HSE06 gives kappa-Al2O3 a Heyd–Scuseria–Ernzerhof (HSE06) bulk modulus B of 223 GPa, a shear modulus (HSE06) of 115 GPa and a modulus of elasticity (HSE06) of 295 GPa. In experiments on Al2O3 (corundum, R-3c), the bulk modulus is 253 GPa (adiabatic). In experiments on Al2O3 (α (corundum), R-3c), the shear modulus is 162 GPa (ceramic, 99.9% pure). In experiments on Al2O3 (α, R-3c), the Young's modulus is 380 GPa. band alignment (HSE06, as a correction to r2SCAN+rVV10) gives a (001)-oriented W7S30 surface in P1 a HSE06 driving force for photocatalytic H₂ evolution at pH 7 of 0.56 eV, a band-edge overpotential for oxygen evolution χ(O₂) at pH 7 (HSE06) of 0.61 eV and a minimum HSE06 band-edge margin of the lowest-energy surface for straddling the water redox potentials at neutral pH of 0.56 eV. r²SCAN predicts that a (101)-oriented ordered Ba2.5Sr0.5MgSi2O8 surface in P2 has a surface formation energy of 0.97 J m-2. PBEsol predicts that the (103) surface of Hf2NbMo2C4H in C2/m has a surface formation energy of 1.84 J m-2. r²SCAN gives Ca8Zn2Zr3O16 in C2/m a mean atomic volume of 13.7 Å³/atom. r²SCAN gives a (0001)-oriented Ba5W4O15 surface in R-3m (remark: on (0001), next to O and W) a r2SCAN activation energy for dissociation of adsorbed H2 of 2.31 eV, an energy barrier for dissociating gaseous H2 on the surface (r²SCAN) of 2.25 eV, an E_ads(dissociated H2, adjacent fragments, r2SCAN) of 1.71 eV and a r2SCAN TS energy for H2 dissociation relative to the gas-phase molecule and clean surface of 2.25 eV. r²SCAN predicts that Tb4Ga13 in Im-3m has a G-modulus of 14 GPa and an E of 41 GPa. r2SCAN+rVV10 gives PoO(TeO3) in Ima2 a heat of formation of -1.13 eV/atom. r²SCAN gives Zr8Ga3Ge11BiTe in Amm2 a heat of formation of -0.64 eV/atom. r²SCAN predicts that alpha-NaFeO2-type SrHfN2 has a calculated energy band gap of 0.64 eV. PBEsol predicts that the (100) surface of Ta3W8N18 in Amm2 has an electron work function of 6.78 eV. r2SCAN+rVV10 predicts that Ni2Nb9S6 in P-62m has a mean atomic volume of 17.9 Å³/atom. r²SCAN gives Be2B2PN5 in C2 a bulk modulus of 290 GPa. r²SCAN gives Lu2CrO6 in Pc a mean atomic volume of 12.3 Å³/atom. r2SCAN+rVV10 predicts that the (100) surface of CuAu2NbSe4 in P-42m has a VBM depth below vacuum of 4.84 eV. r²SCAN gives TiCuSn in P63mc (remark: the magnetic order is undecided) a highest magnetic moment on any atom of 0.41 μ_B, a spontaneous magnetization of 0.00 T, a spin polarization ratio at the Fermi energy (absolute value) of 0.00 % and an energy change from FM to the most stable non-FM ordering of -2 meV per magnetic atom. r²SCAN predicts that ordered La3In0.5Al1.5Se7 in P3 has a net spin moment of 0.00 μB per atom. OFR2 predicts that Hf3TaSi6As2 in P-1 has a heat of formation of -0.59 eV/atom. HSE06 gives MgCd2BeS4 in Pc a heat of formation of -1.05 eV/atom. r²SCAN gives YPt7Si6 in R-3m a ρ of 10.88 g/cc, a cohesive energy Ec of 5.85 eV/atom and a total density of states (TDOS) at EF of 0.286 per eV per atom. r2SCAN+rVV10 gives NaCu2GeSe4 in I-42m (remark: the magnetic order is undecided) a net spin moment of 0.12 μB per atom. r²SCAN predicts that CaNi2O2 in I41/amd has a mean atomic volume of 12.9 Å³/atom. DD-r2SCANH with spin-orbit coupling predicts that chalcopyrite CuAlS2 has a calculated energy band gap of 3.45 eV. Experimentally, CuAlS2 (I-42d) has a band gap of 3.49 eV (chalcopyrite). r2SCAN+rVV10 gives Ni2IrPt2AgAu in Cmmm a highest magnetic moment on any atom of 0.81 μ_B, a spontaneous magnetization of 0.00 T, a spin polarization ratio at the Fermi energy (absolute value) of 0.00 % and an energy change from FM to the most stable non-FM ordering of -44 meV per magnetic atom.